First-principles data

Calculations on Ga₃La₂N₆Y [C2] with PET-OMAD-S (machine-learned potential) yield an energy of formation of -0.9 eV/atom. Calculations on Pd3Au3Ag3In5Sn [R3] with r2SCAN meta-GGA yield an energy of formation of -0.2 eV/atom. With MACE-MPA-0 (machine-learned potential), we obtain for W2Pd3Pt3 [C222] an energy of formation of -0.2 eV/atom. With PET-MAD-S 1.6 (machine-learned potential), we obtain for Br₂HK [I4/mcm] an energy of formation of -1.2 eV/atom. With DFT (PBEsol), we obtain for AgMgRbTe₂ [I4̄m2] an energy of formation of -0.8 eV/atom. With HSE06 hybrid DFT, we obtain for Co2NiAl3 [P3m1] (remark: doubtful: it includes the strain energy of another functional's geometry) an energy of formation of -0.2 eV/atom. Calculations on Cu₄NiPt₂Rh [I4/mmm] with HSE06 hybrid DFT (remark: doubtful: it includes the strain energy of another functional's geometry) yield an energy of formation of 0.0 eV/atom. With PET-MAD-S 1.6 (machine-learned potential), we obtain for Al₅HfRh₂ [I4/mmm] an energy of formation of -0.8 eV/atom. With PET-OMat-S (machine-learned potential), we obtain for YMn2B2 [I4/mmm] an energy of formation of -0.4 eV/atom. With DFT (PBEsol), we obtain for LiSrBi [P4/nmm] an energy of formation of -0.9 eV/atom. With RPA@PBEsol, we obtain for Co3SiGe2 [P-3m1] (remark: doubtful: it includes the strain energy of another functional's geometry) an energy of formation of 0.0 eV/atom. Calculations on Au₃NiPd₂Sn₆ [C2/m] with optB86b-vdW (remark: doubtful: it includes the strain energy of another functional's geometry) yield an energy of formation of -0.3 eV/atom. Calculations on MoS₂Se₂Ta [P2/m] with r2SCAN meta-GGA (remark: doubtful: it includes the strain energy of another functional's geometry) yield an energy of formation of -0.9 eV/atom. Calculations on Sn5Pb3S2Se2Te4 [I4mm] with rMS-RPBEl (remark: doubtful: it includes the strain energy of another functional's geometry) yield an energy of formation of -0.3 eV/atom. With r2SCAN+rVV10, we obtain for Ge₄SSe₃Sn₄Te₄ [Cm] an energy of formation of -0.2 eV/atom. With r2SCAN meta-GGA, we obtain for Y2ScHf3Ir6 [Immm] an energy of formation of -0.9 eV/atom.